Simulation summary

Calculations on Ni2CrV3(PO4)6 (space group P1) with r2SCAN+U yield an elastic constant (C24) of -4.0 GPa, an elastic constant (C25) of -2.3 GPa, an elastic constant (C26) of -17.1 GPa, an elastic constant (C34) of -13.1 GPa, an elastic constant (C35) of -19.7 GPa and an elastic constant (C36) of -4.2 GPa. With r²SCAN, we obtain for MnW4Nb5 (space group P4/mmm, No. 123) a site moments (Mn) of 2.57 μB. With r²SCAN, we obtain for ZrCaSi2O7 (space group C2, No. 5) a field gradient Vzz (Ca) of 5.55 ×10²¹ V/m², a field gradient's asymmetry (Ca) of 0.45, a quadrupole coupling size (Ca) of 5.48 MHz, a highest NQR line (Ca) of 1.15 MHz, a field gradient Vzz (Zr) of 6.27 ×10²¹ V/m² and a field gradient's asymmetry (Zr) of 0.94. With r²SCAN, we obtain for SnPdTi2 (space group I4/mmm, No. 139) a plasma frequency of 4.50 eV, a rms Fermi velocity of 4.34 ×10⁵ m/s, a resistivity times mean free path of 12.9 ×10⁻¹⁶ Ω m², a lowest plasma frequency of 2.80 eV, a highest plasma frequency of 5.14 eV and a resistivity times mean free path along best axis of 10.7 ×10⁻¹⁶ Ω m².